Calculated properties

Within HSE06-D3(BJ)//r2SCAN+rVV10 with a ωB97M-V cluster correction, the reaction In-O-H* + GaMe3 → In-O-GaMe2* + CH4 (next cycle's ligand exchange; following O-H* + InMe3 → O-InMe2* + CH4 and then O-InMe2* + H2O → O-InMe(OH)* + CH4 and then O-InMe(OH)* + H2O → O-In(OH)2* + CH4; the grafted In is bonded to one O and one OH of the surface) on α-cristobalite SiO2(101) with 4.9 single silanols per nm² (1.63 nm² cell) (remark: not checked against measurements; the starting surface has a lower form) is found to have an E_ads before reaction (negative = bound) of -0.99 eV, a final-state energy with the by-product desorbed, referenced to the isolated reactants of -1.28 eV, a relative energy of the adsorbed product state before desorption (separated reactants = 0) of -1.48 eV and a desorption energy of the gaseous byproduct of 0.20 eV.
Within rev-vdW-DF2//r2SCAN+rVV10, the reaction MgCp2 → Mg(C5H5)* + C5H5* (dissociative adsorption) on uncovered Ge(100)-p(2×2) with buckled surface dimers (periodic surface cell, 1.28 nm²) (remark: not checked against measurements) is found to have a reactant adsorption energy (negative if bound) of -0.76 eV, a product energy referenced to the separated reactants of -0.70 eV and a reaction energy at the most stable site found, from separated reactants to product of -1.08 eV.
Within ωB97M-V//r2SCAN+rVV10, the reaction O-H* + Ga(NMe2)3 → O-Ga(NMe2)2* + HNMe2 (first ligand exchange) on hydroxylated monoclinic HfO2(-111), with 2.3 terminal OH and 2.3 bridging OH per nm² (1.31 nm² cell) (remark: not checked against measurements; the reference surface relaxed to a lower form; the surface rearranged as it relaxed) is found to have a reactant adsorption energy (negative if bound) of -3.35 eV, an energy change on going from the separated reactants to the separated products of -2.93 eV, an energy change from separated reactants to products still adsorbed on the surface of -3.80 eV and a desorption energy E_des (gaseous product) of 0.87 eV.
Within rev-vdW-DF2//r2SCAN+rVV10, the reaction Te(C2H5)2(g) → TeC2H5* + C2H5* (dissociative adsorption) at the two atoms of one dimer (bare As and bare As) on clean GaAs(001)-c(4×4)β (the dimer is the middle one of its block, 1.28 nm² cell) (remark: not checked against measurements) is found to have a reactant adsorption energy (negative if bound) of -0.64 eV and a product energy referenced to the separated reactants of -0.17 eV.
The reaction Ga(CH3)3(g) → Ga(CH3)2* + CH3* (dissociative adsorption; Ga(CH3)2 goes to the Ge atom and CH3 to the Sn atom) at neighbouring atoms of two dimers in one row (bare Ge and bare Sn) on 2×1-reconstructed Ge(001), otherwise H-terminated (periodic surface cell, 2.56 nm²) was studied in rev-vdW-DF2//r2SCAN+rVV10 (remark: not checked against measurements), where its reactant adsorption energy (negative if bound) equals -0.54 eV and its product energy referenced to the separated reactants equals -1.52 eV.
The etch step (*N)2(*NH)SiCl + H2O(g) → (*N)2(*NH)Si(OH) + HCl(g) (H2O replacing Cl) on β-Si3N4(0001) with 6.0 NH2 and 6.0 NH per nm² (1.50 nm² cell) was studied in HSE06-D3(BJ)//r2SCAN+rVV10 with a CCSD(T) cluster correction (remark: not checked against measurements), where its E_ads of the reactant (negative if bound) equals -0.39 eV, its ΣE(isolated products) − ΣE(isolated reactants) equals 0.04 eV and its relative energy of the adsorbed product state (separated reactants = 0) equals -0.09 eV.
The ligand transfer F* + AlCl(CH3)2 → Cl* + AlF(CH3)2, which hands Cl to a top Zr atom (originally bonded to 6 F) on β-ZrF₄ (-111) facet (1.80 nm^2 surface supercell) was studied in rev-vdW-DF2//r2SCAN+rVV10 (remark: not checked against measurements), where its reactant adsorption energy before reaction (negative means binding) equals -1.05 eV, its energy change of reaction, separated reactants to products after desorption equals 0.05 eV, its reaction energy with products still adsorbed, relative to the separated reactants equals -1.11 eV and its desorption energy of the product molecule equals 1.16 eV.
Within r2SCAN+rVV10, the reaction O-H* + SnMe(NMe2)3 → O-SnMe(NMe2)2* + HNMe2 (first ligand exchange) on hydroxylated bixbyite In2O3(111), with 3.4 bridging OH per nm² (1.78 nm² cell) (remark: not checked against measurements) is found to have a reactant adsorption energy (negative if bound) of -1.75 eV, an energy change on going from the separated reactants to the separated products of -1.17 eV, a reaction energy from separated reactants to separated products, best site found of -1.83 eV, an energy change from separated reactants to products still adsorbed on the surface of -2.13 eV and a desorption energy E_des (gaseous product) of 0.96 eV.
The reaction Si-H* + MgCp2 → Si-C5H5* + MgH(C5H5) (ligand's swap with surface hydrogen) on Si(100)-2×1 slab with the dangling bond of every dimer atom saturated by one H (slab area 1.18 nm² per cell) was studied in RPBE//r2SCAN+rVV10 (remark: not checked against measurements), where its E_ads before reaction (negative = bound) equals 0.34 eV, its final-state energy with the by-product desorbed, referenced to the isolated reactants equals 1.54 eV, its relative energy of the adsorbed product state before desorption (separated reactants = 0) equals 2.00 eV and its desorption energy of the gaseous byproduct equals -0.46 eV.
Within ωB97M-V//r2SCAN+rVV10, the ligand transfer F* + Zn(CH3)2 → CH3* + ZnF(CH3), which hands CH3 to a top Sc atom (originally bonded to 5 F) on ScF₃(100) slab at its fivefold-coordinated site (1.62 nm^2 surface supercell) (remark: not checked against measurements) is found to have a reactant adsorption energy before reaction (negative means binding) of -1.27 eV and a ΔE_r between separated reactants and separated products, surface in its lowest-lying structure found of 1.73 eV.
The etch step SOCl2(g) → Cl (on 1 Zn) + SOCl (on 1 S) (SOCl2 breaking its S-Cl bond) on zb-ZnS(110), bare (1.22 nm^2 surface supercell) was studied in RPBE//r2SCAN+rVV10 (remark: not checked against measurements), where its reactant adsorption energy before reaction (negative means binding) equals 0.22 eV and its energy of reaction, separated reactants to product equals 0.56 eV.
Within HSE06-D3(BJ)//r2SCAN+rVV10, the reaction PH3(g) → PH2* + H* (dissociative adsorption) at two atoms of one trimer (bare As and bare As) on (111)B-oriented InAs with a clean 2×2 surface (periodic surface cell, 1.92 nm²) (remark: not checked against measurements) is found to have a reactant adsorption energy (negative if bound) of -0.46 eV.
The reaction CoCp2 → Co(C5H5)* + C5H5* (dissociative adsorption) on bare TiN(100) (1.16 nm² cell) was studied in rev-vdW-DF2//r2SCAN+rVV10 (remark: not checked against measurements; its electronic state is in doubt), where its reactant adsorption energy (negative if bound) equals -0.79 eV and its product energy referenced to the separated reactants equals -1.82 eV.
The ligand transfer F* + Zn(C2H5)2 → C2H5* + ZnF(C2H5), which hands C2H5 to a top Al atom (originally bonded to 3 O and 3 F) on fluorinated alpha-Al₂O₃(0001), 15.3 F/nm² (1.37 nm^2 surface supercell) was studied in ωB97M-V//r2SCAN+rVV10 (remark: not checked against measurements), where its reactant adsorption energy before reaction (negative means binding) equals -0.43 eV, its energy change of reaction, separated reactants to products after desorption equals 1.90 eV, its reaction energy with products still adsorbed, relative to the separated reactants equals 0.89 eV and its desorption energy of the product molecule equals 1.01 eV.
The ligand transfer F* + AlCl(CH3)2 → Cl* + AlF(CH3)2, which hands Cl to a top Al atom (originally bonded to 6 F; already with 1 Cl in place of as many F) on α-AlF3(01-12) at its sixfold site (1.92 nm² cell) was studied in HSE06-D3(BJ)//r2SCAN+rVV10 (remark: not checked against measurements), where its reactant adsorption energy before reaction (negative means binding) equals -2.16 eV.
The ligand transfer F* + SiH4 → H* + SiH3F, which hands H to a top Ga atom (originally bonded to 3 F and 2 O) on surface-fluorinated β-Ga₂O₃(010), 11.6 F nm⁻² (1.37 nm^2 surface supercell) was studied in rev-vdW-DF2//r2SCAN+rVV10 (remark: not checked against measurements; the surface is metastable, as it has a lower form), where its reactant adsorption energy before reaction (negative means binding) equals -0.53 eV, its energy change of reaction, separated reactants to products after desorption equals -0.33 eV, its reaction energy with products still adsorbed, relative to the separated reactants equals -0.95 eV and its desorption energy of the product molecule equals 0.62 eV.